Calculations on ordered CsK₀.₂₅Rb₀.₇₅Te (P-43m, cubic) with r²SCAN yield a frequency of the highest optical mode at Γ in the computed cell of 86.88 cm-1 and an energy of mixing ΔE_mix (reference states: CsRbTe and CsKTe, both in space group F-43m) of 0.308 meV/atom.